Calculated properties

| crystal | symmetry | system | method | remark | result |
|---|---|---|---|---|---|
| hydroxyl-covered monoclinic HfO₂(1̄11) with OH densities of 2.3 nm⁻² (terminal) and 2.3 nm⁻² (bridging) | - | surface Hf atom (bonded to 6 O, and to N of the adsorbate; 1.5 Å below the adsorbate-free surface's top heavy atom; one of 2 alike) beside intact adsorbed SiH2(NEt2)2, surface concentration Γ = 0.57 nm⁻² | r2SCAN on r2SCAN+rVV10 geometries | - | Bader charge of Hf (ground state) 2.64 e; Bader charge of Hf (with the core hole, counting its charge) 2.75 e; range of the initial-state Hf 4f7/2 shifts over the like atoms (highest less lowest) 0.18 eV |
| wet-etch step in which OH⁻(aq) cleaves the Si-Si bond of SiH₃-SiH₃ (cluster model of Si) | - | associative pathway, 6 additional explicit waters, etchant concentration 1 mol/L | ωB97M-V/C-PCM//B3LYP-D4 | this method missed its lab check | Gibbs energy of the reactant complex relative to the separated reactants (25 °C) 34.2 kJ/mol; Gibbs energy of the first transition state relative to the separated reactants (Si-O forms and H transfer, 25 °C) 46.8 kJ/mol; Gibbs energy of the first intermediate relative to the separated reactants (adduct, 25 °C) 40.3 kJ/mol; Gibbs energy of the second transition state relative to the separated reactants (Si-Si breaks, 25 °C) 43.2 kJ/mol; Gibbs energy of the second intermediate relative to the separated reactants (with the bond broken and a new group on the center, 25 °C) 24.9 kJ/mol; Gibbs energy of the third transition state relative to the separated reactants (H transfer, 25 °C) 26.2 kJ/mol |
| the gas-phase dissociative ionization e⁻ + SeH(NiPr2) → SeH⁺ + NiPr2 + 2 e⁻ | - | - | PBE0-D3(BJ)//ωB97X-D3(BJ) | not checked against measurements | thermochemical threshold energy at 0 K 11.67 eV |
| GaP (F-43m) with Mg on 1.56% of the Ga sites (3.9×10²⁰ cm⁻³) | - | periodic array of neutral dopants, at the undoped r2SCAN lattice, no spin-orbit coupling | TASK on r2SCAN geometries | not checked against measurements | number of free holes per dopant 1 |
| bixbyite indium oxide | Ia3̄, no. 206 | zirconium–fluorine defect pair (Zr_In–Fᵢ), charge +1, spin 1/2, on the In site with 6 O at a mean 2.19 Å, about C1 symmetry, nucleus: In with 6 O at 2.11 to 2.33 Å, 2.33 Å from the atom with the most spin | r2SCAN on HSE06 geometries | a lower, rearranged state exists | quadrupole coupling eQVzz/h of ¹¹⁵In 136 MHz; net spin on the atom (in its Voronoi cell) -0.003 electrons |
| corundum (alumina) | - | gallium–zirconium defect pair (Ga_Al–Zr_Al), charge 0, spin 1/2, about C1 symmetry, nucleus: Al with 6 O at 1.84 to 2.01 Å, 3.5 Å from the atom with the most spin | DD-PBE0 on HSE06 geometries | this charge is never the stable one; the isotropic part lacks core polarization | isotropic ²⁷Al hyperfine coupling a 23.0 MHz; axial ²⁷Al hyperfine coupling b (A∥ = a + 2b) 1.36 MHz |
| ordered AlSb₀.₇₅As₀.₂₅ | P4̄3m, no. 215 | substitutional hydrogen impurity at the arsenic site (H_As), chemically ordered alloy | r2SCAN+rVV10 | - | unpaired electrons (charge +2) 0.0; unpaired electrons (charge 0) 0.0; unpaired electrons (charge -1) 1; unpaired electrons (charge -2) 0.0; local moment on the H atom (charge -1, in its PAW sphere) 0.00 μB |
| GaEt3 adsorbed on bare Al(111) | - | coverage 0.91 per nm², reacted: split into GaC4H10 (on Al) and C2H5 (on Al), 1 Ga-C bond opened | vdW-DF2 | the same calculation in r2SCAN+rVV10 missed its lab check; other products may be lower | reactive adsorption energy from the gas (negative if exothermic) -0.87 eV |
| a 2-atom Sb cluster on bare CoSi2(111), ending in a Si-Co-Si trilayer | - | unreacted with the surface | RPBE | the same calculation in r2SCAN+rVV10 missed its lab check | energy of the heaped or upright form less the flat-lying form 2.33 eV |
| surface reaction SiH₃CH₃* → SiH₂CH₃* + H* on the silicon-terminated (111) face of C54-phase TiSi₂ at an initial C₆H₆ coverage of 1.7 per nm² | - | surface cell area 1.82 nm² | RPBE//rev-vdW-DF2 | it binds differently on the clean surface; the clean surface's cell may differ in width; the clean surface's value is doubtful | energy of the transition state less that on the clean surface, both relative to the gas 0.12 eV |
| β-Si3N4(0001) with 6.0 NH2 and 6.0 NH per nm² | - | band of the antisymmetric N-H stretch of weakly hydrogen-bonded NH2 bonded to Hf and Si (the lower in wavenumber of 2 such; one mode per cell) at the reacting site after the step N-HfCl2(NH2)* + NH3 → N-HfCl(NH2)2* + HCl (earlier: HfCl4 binds at N-H and loses Cl as HCl, then NH3 replaces the grafted group's Cl with NH2, releasing HCl), 1.5 nm² cell | r2SCAN+rVV10 | the product may have lower forms | mean length of the stretching bonds 1.015 Å; Cartesian force constant between the bond's two atoms (along the bond) 40.2 eV/Å²; hydrogen-bond length from H to N 2.27 Å |
| gas-phase dissociative electron attachment e⁻ + InMe2(iPr-amd) → InMe(iPr-amd) + CH3⁻ | - | iPr-amd: N,N'-diisopropylacetamidinato | PBE0-D3(BJ)//ωB97X-D3(BJ) | not checked against measurements | thermochemical threshold energy at 0 K 2.78 eV |